Relaxed structures from a DFT study of O on C's site near the interface of SiO2 on the polar faces of 4H-SiC

They can include metastable forms and reference structures, such as a clean host or a free molecule. Learned potentials proposed many of the starting structures, and made any amorphous part.

A periodic cell (C181H16O127Si240), relaxed in HSE06:
564
Lattice="10.6704 11.089 0 -11.524 11.089 0 -0.8096 0.6209 25.9901" pbc="T T T"
C 4.066 4.505 0.511
C 3.631 15.734 0.517
C -6.577 12.681 0.647
C 2.745 18.707 0.639
C 0.943 5.225 0.7
C -4.92 6.857 0.711
C 5.992 6.914 0.733
C -2.759 9.016 0.709
C 8.244 9.033 0.722
C -3.546 12.13 0.737
C 4.522 12.762 0.668
C 0.525 16.398 0.738
C 1.886 2.337 0.777
C -1.089 3.029 0.802
C -4.047 3.902 0.792
C -1.869 6.079 0.803
C -5.761 9.794 0.787
C 5.305 9.875 0.823
C -8.773 10.538 0.772
C 2.347 10.621 0.844
C -0.644 11.198 0.787
C 10.416 11.185 0.785
C 7.536 12.132 0.762
C 1.465 13.486 0.783
C -1.509 14.14 0.804
C -4.505 14.985 0.787
C -2.388 17.166 0.811
C -0.257 19.374 0.818
C 0.38 8.273 0.851
Si 2.726 5.678 1.039
Si 2.317 16.944 1.187
Si -6.208 8.073 1.338
Si -4.026 10.312 1.274
Si 7.031 10.337 1.308
Si -7.888 13.911 1.252
Si 3.205 14.006 1.251
Si -5.828 16.214 1.3
Si 5.317 16.221 1.303
Si 0.596 3.529 1.391
Si -2.338 4.328 1.397
Si -0.164 6.577 1.435
Si -3.214 7.318 1.353
Si -1.018 9.477 1.389
Si -7.046 11.011 1.365
Si 4.055 11.105 1.406
Si -10.067 11.718 1.396
Si 1.042 11.774 1.423
Si -4.923 13.256 1.352
Si 6.185 13.281 1.372
Si 0.177 14.676 1.402
Si -2.8 15.408 1.398
Si -0.685 17.676 1.446
Si -3.755 18.422 1.356
Si 1.464 19.893 1.355
Si -1.56 20.577 1.393
Si 4.728 8.227 1.464
Si 2.12 8.876 1.491
Si -1.879 12.447 1.511
Si 9.205 12.442 1.52
C 2.766 5.877 3.037
C 2.324 16.933 3.135
C -3.206 7.319 3.236
C -6.212 8.068 3.221
C -4.048 10.307 3.192
C 7.04 10.321 3.222
C -7.055 11.026 3.243
C -4.927 13.236 3.238
C -7.899 13.971 3.168
C 3.199 13.996 3.178
C -5.804 16.201 3.2
C 5.308 16.203 3.203
C -3.664 18.41 3.24
C 1.479 19.888 3.241
C 0.628 3.606 3.263
C -2.348 4.362 3.268
C -0.2 6.572 3.29
C 4.893 8.107 3.313
C 1.925 8.841 3.341
C -1.07 9.518 3.269
C 4.048 11.056 3.284
C -10.053 11.745 3.272
C 1.046 11.772 3.296
C -1.915 12.476 3.344
C 6.177 13.25 3.255
C 0.192 14.703 3.278
C -2.792 15.446 3.27
C -0.655 17.661 3.298
C -1.529 20.607 3.272
C 9.184 12.478 3.351
Si 2.353 4.136 3.791
Si 4.453 6.357 3.82
Si -4.495 8.568 3.834
Si -6.212 14.473 3.844
Si 1.916 15.219 3.833
Si 4.025 17.43 3.828
Si 0.221 1.892 3.93
Si -0.639 4.848 3.893
Si -3.65 5.597 3.857
Si 1.514 7.087 3.85
Si -1.498 7.803 3.89
Si 6.603 8.584 3.874
Si -7.487 9.3 3.868
Si 3.623 9.335 3.948
Si 0.626 10.043 3.921
Si -2.358 10.745 3.9
Si 8.731 10.754 3.917
Si -5.345 11.512 3.859
Si 5.756 11.531 3.89
Si -8.336 12.256 3.863
Si 2.764 12.282 3.884
Si -0.215 12.993 3.939
Si -3.224 13.72 3.893
Si 7.882 13.729 3.9
Si 4.889 14.482 3.855
Si -1.083 15.935 3.899
Si -4.093 16.684 3.858
Si 1.067 18.158 3.857
Si -1.952 18.89 3.893
Si 0.191 21.107 3.889
C 2.352 4.137 5.713
C -3.65 5.598 5.747
C 4.452 6.348 5.728
C 1.506 7.074 5.749
C -4.502 8.565 5.733
C -6.208 14.47 5.742
C 1.918 15.218 5.742
C -4.083 16.688 5.749
C 4.029 17.433 5.73
C 0.209 1.9 5.8
C -0.647 4.853 5.769
C -1.503 7.809 5.772
C 6.603 8.574 5.766
C -7.487 9.302 5.76
C 3.619 9.323 5.818
C 0.621 10.042 5.806
C -2.368 10.754 5.78
C 8.73 10.759 5.793
C -5.35 11.504 5.751
C 5.752 11.514 5.777
C -8.337 12.26 5.761
C 2.761 12.27 5.782
C -0.225 12.992 5.809
C -3.226 13.721 5.772
C 7.877 13.726 5.778
C 4.89 14.474 5.753
C -1.082 15.94 5.775
C 1.067 18.162 5.75
C -1.94 18.896 5.775
C 0.196 21.117 5.78
Si 0.649 3.634 6.374
Si -2.362 4.366 6.374
Si 2.769 5.848 6.385
Si -0.206 6.581 6.37
Si -3.226 7.329 6.36
Si -6.208 8.067 6.369
Si 4.894 8.071 6.388
Si 1.912 8.805 6.405
Si -1.084 9.534 6.408
Si -4.078 10.277 6.393
Si 7.023 10.284 6.416
Si -7.056 11.025 6.388
Si 4.046 11.042 6.421
Si -10.038 11.756 6.406
Si 1.057 11.767 6.421
Si -1.944 12.485 6.388
Si 9.159 12.489 6.391
Si -4.937 13.226 6.375
Si 6.166 13.234 6.389
Si -7.908 13.984 6.377
Si 3.19 13.989 6.398
Si 0.214 14.723 6.387
Si -2.797 15.451 6.374
Si -5.795 16.202 6.359
Si 5.307 16.204 6.363
Si 2.338 16.935 6.385
Si -0.643 17.668 6.373
Si -3.656 18.417 6.374
Si 1.483 19.886 6.39
Si -1.511 20.62 6.405
C -5.367 5.116 8.244
C -0.206 6.585 8.245
C -3.231 7.336 8.235
C -5.797 16.204 8.242
C -0.637 17.673 8.247
C -3.659 18.422 8.246
C 0.652 3.633 8.252
C -2.361 4.362 8.25
C 2.763 5.844 8.281
C -6.208 8.067 8.262
C 4.892 8.065 8.278
C -9.188 8.799 8.279
C 1.909 8.799 8.291
C -1.085 9.537 8.288
C -4.081 10.282 8.283
C 7.019 10.286 8.301
C -7.06 11.023 8.283
C 4.04 11.031 8.308
C -10.042 11.761 8.292
C 1.056 11.766 8.305
C -1.946 12.482 8.258
C 9.154 12.484 8.261
C -4.942 13.217 8.256
C 6.159 13.222 8.268
C -7.909 13.978 8.278
C 3.191 13.981 8.294
C 0.221 14.722 8.262
C -2.792 15.448 8.25
C 2.335 16.934 8.281
C -1.511 20.626 8.286
Si -1.051 3.11 8.847
Si -1.929 6.119 8.822
Si -1.482 14.197 8.848
Si -4.532 14.948 8.833
Si 6.569 14.953 8.838
Si -2.358 17.205 8.827
Si 1.058 5.349 8.909
Si -4.93 6.835 8.885
Si -7.906 7.569 8.914
Si 3.192 7.568 8.922
Si 0.201 8.303 8.905
Si -2.799 9.049 8.902
Si -5.786 9.786 8.917
Si 5.313 9.787 8.933
Si -8.763 10.525 8.913
Si 2.335 10.527 8.925
Si -11.759 11.268 8.909
Si -0.662 11.27 8.911
Si -3.649 12.009 8.913
Si 7.452 12.013 8.924
Si -6.641 12.743 8.934
Si -9.611 13.493 8.921
Si 1.487 13.496 8.931
Si -7.488 15.699 8.916
Si 3.611 15.703 8.92
Si 0.629 16.439 8.912
Si -5.356 17.92 8.895
Si -0.227 19.391 8.901
Si -3.224 20.136 8.91
Si 4.461 12.749 8.952
C -1.041 3.096 10.706
C -1.932 6.122 10.668
C -1.471 14.184 10.706
C -4.541 14.938 10.682
C 6.558 14.94 10.686
C -2.36 17.21 10.673
C 1.054 5.343 10.816
C -4.931 6.833 10.779
C -7.904 7.569 10.816
C 3.195 7.568 10.825
C 0.195 8.296 10.792
C -2.801 9.047 10.792
C -5.788 9.786 10.819
C 5.311 9.785 10.833
C -8.769 10.526 10.799
C 2.329 10.526 10.809
C -11.764 11.276 10.799
C -0.668 11.277 10.798
C -3.646 12.014 10.82
C 7.453 12.016 10.831
C -9.614 13.501 10.825
C 1.483 13.503 10.832
C -7.484 15.699 10.821
C 3.613 15.702 10.824
C 0.626 16.434 10.819
C -5.356 17.919 10.788
C -0.233 19.385 10.789
C -3.228 20.135 10.801
C -6.644 12.741 10.862
C 4.456 12.744 10.876
Si -2.362 4.356 11.089
Si -2.792 15.444 11.089
Si -5.324 5.096 11.387
Si -0.256 6.562 11.393
Si -3.214 7.3 11.379
Si -9.201 8.801 11.412
Si 1.898 8.8 11.421
Si -1.084 9.544 11.39
Si -4.078 10.282 11.431
Si 7.021 10.282 11.443
Si -10.051 11.766 11.404
Si 1.045 11.767 11.407
Si -1.938 12.517 11.449
Si -4.919 13.255 11.445
Si -5.752 16.182 11.388
Si -0.685 17.652 11.395
Si -3.641 18.388 11.389
Si -1.51 20.633 11.395
Si -1.508 1.429 11.454
Si 0.606 3.623 11.454
Si 2.766 5.844 11.453
Si -6.197 8.062 11.457
Si 4.902 8.061 11.467
Si -7.076 11 11.474
Si 4.023 11 11.484
Si 6.181 13.257 11.456
Si -7.923 13.992 11.497
Si 3.175 13.995 11.502
Si 0.176 14.713 11.454
Si 2.338 16.935 11.451
C -2.358 4.337 12.812
C -2.787 15.427 12.811
C -5.28 5.083 13.265
C -0.285 6.53 13.291
C -3.197 7.268 13.27
C -9.223 8.797 13.282
C 1.877 8.796 13.294
C -1.082 9.558 13.256
C -4.079 10.28 13.315
C 7.019 10.281 13.329
C -10.049 11.768 13.26
C 1.047 11.769 13.261
C -5.708 16.169 13.266
C -0.716 17.621 13.294
C -3.624 18.357 13.283
C -1.51 20.647 13.262
C -1.515 1.453 13.429
C 0.563 3.626 13.406
C 2.783 5.858 13.357
C -6.183 8.055 13.396
C 4.918 8.054 13.406
C -7.08 10.98 13.395
C 4.018 10.98 13.405
C -1.944 12.542 13.423
C -4.905 13.267 13.376
C 6.194 13.268 13.387
C 0.133 14.716 13.403
C 2.355 16.949 13.354
C -7.943 14.011 13.459
C 3.154 14.014 13.459
Si -0.904 4.793 13.839
Si -3.459 5.437 13.785
Si -1.502 7.813 13.829
Si -1.333 15.881 13.839
Si -3.888 16.525 13.788
Si -1.93 18.904 13.845
Si -2.742 2.883 13.873
Si -6.545 6.299 13.917
Si 4.554 6.297 13.92
Si 1.419 7.071 13.892
Si -4.438 8.525 13.941
Si -10.482 10.047 13.877
Si 0.615 10.047 13.878
Si -2.371 10.775 13.917
Si 8.728 10.775 13.928
Si -3.171 13.97 13.868
Si 0.99 18.163 13.886
Si 0.224 1.874 13.989
Si 2.244 4.197 14.04
Si 6.662 8.526 13.958
Si -7.548 9.216 14.022
Si 3.553 9.214 14.036
Si -5.356 11.517 13.954
Si 5.74 11.519 13.968
Si -8.365 12.236 13.957
Si 2.732 12.239 13.956
Si -0.207 12.964 13.985
Si -6.177 14.503 13.956
Si 4.919 14.507 13.958
Si 1.815 15.286 14.035
C -2.377 4.411 15.127
C -2.806 15.494 15.127
H 1.259 7.139 15.34
H 0.825 18.238 15.331
O -6.312 6.165 15.545
O 4.789 6.158 15.549
O -1.562 7.939 15.457
O -10.432 10.214 15.52
O 0.665 10.218 15.522
O -2.369 10.508 15.546
O -1.989 19.034 15.475
O 0.425 1.657 15.649
O -4.115 8.556 15.569
O 6.986 8.562 15.588
O -7.794 8.939 15.636
O 8.733 10.511 15.558
O -5.459 11.525 15.57
O 5.627 11.522 15.584
O -8.575 12.114 15.587
O 2.52 12.123 15.584
O -0.008 12.75 15.645
O -6.014 14.715 15.586
O 5.074 14.722 15.588
O 1.552 15.567 15.649
O 1.982 4.486 15.656
O 3.323 8.93 15.652
Si -2.62 8.995 16.097
Si -3.044 20.091 16.123
H -2.395 4.452 16.212
Si -9.999 11.631 16.213
Si 1.096 11.639 16.206
H -2.823 15.534 16.212
Si -6.348 15.997 16.514
Si 4.742 16.005 16.514
H -0.717 1.757 17.073
Si 2.391 5.129 17.095
O 2.435 6.744 17.095
Si -8.067 8.244 17.09
Si 3.062 8.243 17.113
Si -5.306 11.823 17.134
Si 5.766 11.845 17.146
H -1.135 12.851 17.088
Si 1.951 16.222 17.084
O 1.982 17.835 17.068
O -4.078 12.85 17.318
O 7.001 12.866 17.318
O -7.655 15.65 17.395
O 3.433 15.667 17.398
O -4.844 5.27 17.651
O -2.369 8.921 17.66
O -6.639 12.529 17.733
O 4.435 12.575 17.725
O -5.271 16.358 17.656
O -2.799 20.036 17.692
O -6.621 8.194 17.784
O 4.509 8.196 17.818
O -5.04 10.386 17.844
O -9.884 11.489 17.813
O 1.221 11.506 17.804
O -1.101 1.539 17.931
O 6.021 10.423 17.888
O -1.515 12.641 17.949
O -9.072 9.084 18.039
O 2.054 9.098 18.049
O 1.506 4.577 18.331
O 1.056 15.684 18.317
Si -2.928 13.25 18.378
Si 8.162 13.24 18.374
O -2.398 3.772 18.506
O -2.826 14.872 18.497
Si -5.55 9.051 18.61
O -2.151 6.472 18.732
Si 5.542 9.085 18.669
O -2.624 17.566 18.694
Si -2.765 7.965 18.89
Si -9.634 10.312 18.929
Si 1.442 10.321 18.913
Si -3.162 19.077 18.935
O -4.375 8.002 18.955
O 6.755 8.1 19.072
Si -6.987 13.28 19.128
Si 4.093 13.317 19.127
Si -5.24 5.038 19.246
O -8.555 13.646 19.237
Si -5.674 16.11 19.246
O 2.534 13.706 19.265
O -6.074 14.559 19.406
O 5.025 14.578 19.417
Si -2.418 5.057 19.492
Si -2.858 16.161 19.477
Si 1.876 3.664 19.634
O 0.003 10.024 19.573
Si 1.434 14.813 19.644
H -6.285 5.94 19.718
H -6.721 17.01 19.719
O -0.367 21.118 19.664
O 7.73 12.537 19.766
O -3.366 12.57 19.778
O -6.216 9.54 19.983
O 4.821 9.563 20.022
O -3.895 5.22 20.13
O -8.578 10.625 20.139
O -4.331 16.298 20.131
O 0.507 2.978 20.161
O -2.198 8.668 20.205
O 2.454 10.651 20.158
O 0.081 14.111 20.188
O -6.575 12.234 20.277
O 4.488 12.25 20.261
O -2.467 19.656 20.257
O -1.76 15.954 20.636
O -1.335 4.812 20.657
Si -1.086 9.706 20.72
Si -7.033 10.742 20.66
Si 4.002 10.778 20.675
Si -1.443 20.765 20.814
O 2.46 4.555 20.885
O 1.992 15.76 20.865
Si -0.528 3.551 21.281
O 9.214 10.949 21.3
O -1.846 11.01 21.29
Si 8.221 12.226 21.264
Si -2.861 12.275 21.276
Si -0.958 14.707 21.291
O 0.967 6.541 21.609
O -1.572 2.421 21.73
O -2.002 13.572 21.741
O 0.616 17.801 21.756
O -0.336 8.916 21.903
O -0.677 20.107 22.08
Si 1.645 5.164 22.151
O -6.565 10.657 22.21
O 4.436 10.739 22.239
O -4.178 12.028 22.202
O 6.895 11.997 22.181
Si 1.221 16.352 22.169
O 0.416 4.129 22.486
O -0.023 15.325 22.482
Si 0.098 7.528 22.551
Si -0.237 18.728 22.77
O -1.177 6.709 23.145
Si -5.463 11.502 23.063
Si 5.6 11.538 23.061
O -1.552 17.88 23.23
O 2.516 5.478 23.49
O 2.104 16.621 23.499
O 1.131 7.923 23.699
O -6.301 12.611 23.854
O 4.865 12.72 23.855
O -2.304 4.435 24.132
O 3.948 8.183 24.103
O -2.681 15.543 24.128
O 0.717 19.01 24.053
O -7.415 14.747 24.188
O 3.568 14.761 24.23
O -1.339 2.015 24.34
O -6.027 5.966 24.333
O -7.158 8.164 24.291
O -4.413 8.231 24.303
O -4.895 10.632 24.287
O 6.126 10.619 24.27
O -1.737 13.112 24.347
O -8.709 10.105 24.35
O -2.351 10.368 24.357
O -11.11 11.217 24.365
O 0.04 11.227 24.387
O 2.304 12.5 24.377
O -8.91 12.651 24.383
O -6.494 17.069 24.379
O -4.876 19.309 24.363
O -2.846 21.461 24.368
Si -1.531 5.851 24.461
Si 2.403 8.335 24.535
Si -1.933 16.964 24.497
O 2.32 9.923 24.622
Si -7.869 16.205 24.61
Si 3.228 16.26 24.614
Si -5.771 7.495 24.836
Si 5.248 7.526 24.84
Si -8.654 8.551 24.779
Si -3.748 9.655 24.843
Si -7.449 13.261 24.752
Si 3.673 13.273 24.772
Si 7.278 9.67 24.86
Si -9.605 11.3 24.922
Si -1.432 11.619 24.916
Si 9.619 11.611 24.913
Si 1.52 11.245 25.008
Si -2.305 3.097 25.074
Si -2.708 14.202 25.069
O -0.119 5.648 25.272
O -0.526 16.754 25.317
O -2.529 6.768 25.356
O -4.059 13.226 25.352
O 7.029 13.2 25.374
O -2.969 17.852 25.376
H 1 2.966 25.673
H -4.832 4.504 25.687
H -0.425 8.869 25.744
H -6.608 10.429 25.685
H 4.444 10.458 25.723
H 0.569 14.098 25.678
H -5.276 15.593 25.684
H -1.087 19.951 25.714
O 2.205 7.488 25.908
